First-principles data

With PET-OMat-S (machine-learned potential), we obtain for ordered BaS₀.₂Se₀.₈ (No. 71) a formation energy per atom of -2.05 eV/atom.
Calculations on AlSe₃TeTlZn (No. 1) (ε_biax = -1% in the (001) plane) with GW (G0W0@r2SCAN) yield a computed E_gap of 1.49 eV.
Calculations on Ag₂Cl₆KY (No. 148) (with the lattice vectors of KAg₂BiCl₆) with r2SCAN0 yield a computed E_gap of 5.80 eV.
With GGA-PBEsol, we obtain for Al₃Ba₄Ga₄Si (No. 121) a formation energy per atom of -0.39 eV/atom.
With GGA-PBEsol, we obtain for Ag2CdI4 (P-42m) a mean atomic volume of 36.1 Å^3/atom.
With HSE, we obtain for Bi₂Ga₂O₇Sr (No. 155) (with the lattice vectors of SrBi₂Al₂O₇) a computed minimum direct band gap of 4.500 eV.
Calculations on AuClRb₂ (No. 166) with BLYP yield a formation energy per atom of -1.35 eV/atom.
Calculations on AsF₆K (No. 148) (under uniaxial strain of +1.5% in the [0001] direction) with HSE06+BSE yield an E_B of the lowest-lying direct exciton of 3.636 eV, an energy of the lowest optically active exciton of 5.725 eV and a 589 nm refractive index with excitonic contributions included of 1.474.
With r²SCAN, we obtain for Al₅As₄In₂P₃ (No. 160) (under uniaxial strain of -4.5% in the [0001] direction) a computed minimum direct band gap of 1.744 eV.
With PBEsol+SOC, we obtain for Al₂Fe₃Ga (No. 123) (-3.6% equibiaxial strain in (001), other strain components zero) a near-Fermi-level density of states (DOS, window half-width ≈ 0.2 eV) of 1.026 states/eV per atom, a max. atomic spin moment m_s of 0.707 μB and a largest absolute orbital contribution to an atom's magnetic moment of 0.035 μB.
With LDA, we obtain for WP4 (C2/m) a mean atomic volume of 16.0 Å^3/atom.
With HSEsol, we obtain for Ti₄Zn (No. 139) (remark: doubtful: it relaxed to a cell whose proportions differ from the given one's by over 8%; without LO-TO splitting) a highest phonon wavenumber at q = 0 (without LO–TO splitting) of 282 1/cm.
With revPBE0, we obtain for GeLu₂MgO₆ (No. 146) (ε_biax = +1.2% in the (0001) plane) a computed E_gap of 6.63 eV.
Calculations on rutile O₂V with LDA+U yield a near-Fermi-level density of states (DOS, window half-width ≈ 0.2 eV) of 0.549 states/eV per atom, a spin polarisation of the electronic states near the Fermi level of 100 % and a max. atomic spin moment m_s of 1.137 μB.
Calculations on C₅Zr₆ (No. 12) with MACE-MPA-0 (machine-learned potential) yield a compression modulus of 211 GPa.
Calculations on AuAgSb4 (P2/m) with HSE yield a softest optical mode frequency at q = 0 (negative if unstable) of 51.70 1/cm.